Calculated properties

Q: What does DD-PBE0 give for Na2InSbI6 (R3)?
A: The calculated smallest direct gap is 2.221 eV.

Task: estimate the LDA result for Pb3SnSe4 (R-3m) (-1% biaxial strain in the (0001) plane) (remark: without LO-TO splitting).
Answer: highest zone-center phonon frequency 163 cm⁻¹

Task: estimate the LDA result for Au2AgCu2Sn (P-4m2) (remark: doubtful: it includes the strain energy of another functional's geometry).
Answer: formation energy 0.32 eV per atom

Task: estimate the r²SCAN+D3(BJ) result for P2SSe2 (C2/m) (on the lattice of As2SSe2) (remark: without LO-TO splitting).
Answer: highest zone-center phonon frequency 484 cm⁻¹

Task: estimate the PET-OMat-S (machine-learned potential) result for In2TiAlSb2P2 (P1).
Answer: bulk modulus 51 GPa

Task: estimate the LDA result for PdCuO2 (R-3m).
Answer: volume 10.6 Å³ per atom

Task: estimate the r²SCANh+SOC result for CsRbCaCl4 (I4mm) (+1.2% biaxial strain in the (001) plane).
Answer: calculated band gap 6.30 eV

Q: What does HSE06 give for HfAuCuZn (F-43m) (remark: without LO-TO splitting)?
A: The highest zone-center phonon frequency is 154 cm⁻¹.

Task: estimate the PBEsol result for Sc3Zn (I4/mmm).
Answer: density 4.080 g/cm³, mean distance to the nearest neighbour 3.037 Å, lattice constant a 4.295 Å, lattice constant c 8.836 Å and mean distance from the Zn site to its 12 nearest neighbours 3.066 Å

Task: estimate the r2SCAN result for ordered HgSn0.5Si0.5Bi2 (I-4).
Answer: density 7.931 g/cm³, mean distance to the nearest neighbour 2.789 Å, lattice constant a 6.688 Å, lattice constant c 12.95 Å and mean distance from the Bi site to its 4 nearest neighbours 2.869 Å

Task: estimate the PET-OMat-S (machine-learned potential) result for KRbCrH5 (Pmmm) (remark: not the ground state).
Answer: formation energy -0.13 eV per atom

Q: What does MGGAC give for CNAS (Ca3Al3Si2NbO14) (remark: doubtful)?
A: The mean electron effective mass is 3.09 electron masses.

Q: What does optPBE-vdW give for Nb4VCrC2N4 (Cm)?
A: The volume is 10.4 Å³ per atom.

Task: estimate the r2SCAN result for Cu2Ga2TeS3 (C2).
Answer: calculated band gap 0.97 eV

Q: What does r2SCAN give for Cs2Cd2SPo2 (C2/m) (remark: without LO-TO splitting)?
A: The highest zone-center phonon frequency is 312 cm⁻¹.

Task: estimate the mBJ result for ordered SnGe1.5Si0.5N4 (R3m).
Answer: calculated smallest direct gap 2.561 eV